DFT results

antiparallel bilayer of PtS2 on GaS with its upper layer shifted 5/6 of the cell's long diagonal from AbbA AcB stacking, sites lettered from the bottom, anions in capitals, strained to a common lattice, AbbA BaC is at 1/3 by r2SCAN+rVV10 (remark: not checked against measurements) => stacking energy relative to AbbA BaC 45.96 meV per unit cell, van der Waals gap (distance between facing atomic planes) 3.483 angstrom, potential step (top vacuum minus bottom vacuum) -88.9 mV
aluminium antimonide (space group F-43m), (111) intrinsic stacking fault, εxx = εyy = −2%, with x and y in the plane by LDA on r2SCAN geometries => change in electron potential energy across the fault in the direction of the cation face 0.000 eV